Calculated properties

crystal & space group & system & method & result \\
\hline
Pt$_5$Ge$_2$ & C2/c & - & r²SCAN & unscreened plasma frequency ω$_p$ from the r²SCAN functional 3.36 eV; electrical resistivity of a square nanowire 8 nm wide at 300 K (r2SCAN) 44.9 μΩ-cm; r2SCAN electron-phonon resistivity at 77 K in the Ziman approximation 8.41 μΩ-cm; Drude mean free time of electrons at 300 K from the r2SCAN functional 10.1 fs; r2SCAN phonon-limited TCR at 300 K 0.349 % per K; ρ$_{max}$/ρ$_{min}$ over crystal directions 1.80 \\
InCu$_3$ & P6$_3$/mmc & - & r2SCAN+rVV10 & current spin polarization P (majority minus minority) 0.00 %; Fermi velocity (RMS average) 10.57 10⁵ m/s; ħω_p (minimum over directions) 7.96 eV; ρ$_{0λ}$ 8.3 10⁻¹⁶ Ω m²; minimum ρλ over the transport axes 7.6 10⁻¹⁶ Ω m²; ρλ figure of merit along the least favorable axis 8.7 10⁻¹⁶ Ω m² \\
KReO4 & I41/amd & - & r²SCAN & G 6 GPa; Young's modulus 16 GPa \\
Sr$_3$Li$_2$Ge$_3$ & Cmcm & (110) surface & r2SCAN+rVV10 & vacuum work function 2.57 eV \\
NbTlSe$_3$ & P2$_1$/c & temperature: 300 & r2SCAN+rVV10 & r2SCAN-BTE phonon thermal conductivity at 300 K, maximised over all directions 1.48 W/m·K; direction-averaged phonon thermal conductivity of the isotopically pure crystal at 300 K from the Boltzmann transport equation with r2SCAN 0.76 W/m·K; Γ$_{4ph}$/Γ$_{total}$ of heat-carrying phonons at 300 K (r2SCAN, BTE) 15.0 %; r2SCAN BTE mean free path Λ$_{50}$ at 50% thermal conductivity accumulation at 300 K 2.9 nm; aa component of the lattice thermal conductivity tensor at 300 K (BTE with r2SCAN force constants) 1.48 W/m·K; r2SCAN lattice thermal conductivity κ$_L$ in the b direction at 300 K from the phonon Boltzmann equation 0.36 W/m·K \\
PdO$_2$ & P-3m1 & carriers: holes & PBEsol, with HSE06's band energies & acoustic-phonon contribution to the hole resistivity, to the nearest 5% 35 %; hole DOS effective mass from the HSE06 band structure 9.77 m₀ \\
Li$_2$C$_2$O$_4$ & P2$_1$/c & gap: HSE06, wavelength: 589, thickness: 500 & an independent-particle absorption spectrum (r2SCAN, shifted to HSE06's gap) & theoretical absorption onset offset E$_{onset}$ − E$_g$ 0.20 eV; n at 589 nm 1.66; birefringence (λ = 589 nm) 0.227 \\
ZrMgY$_2$LiN$_4$ & R3m & spin-orbit: if heavy & phonons alone in r2SCAN, at 300 K & ρ$_{ph}$(300 K) from r2SCAN with any SOC correction 50.56 μΩ-cm; r2SCAN electron mean free path at 300 K, including any spin-orbit correction 5.9 nm \\
monazite VNdO$_4$ & - & - & r²SCAN & formation energy from the elements -3.22 eV atom⁻¹ \\
Ba3SrZr4O12 & Cmcm & - & r²SCAN & atomic volume 14.7 A^3/atom \\
Ag$_2$LiSb & Pmmn & - & r²SCAN & formation energy from the elements -0.25 eV atom⁻¹ \\
HgCu$_2$SiTe$_4$ & Pmn2$_1$ & - & strained cells' stresses (r2SCAN) & longitudinal modulus C$_L$ as entered in AMSET 83 GPa \\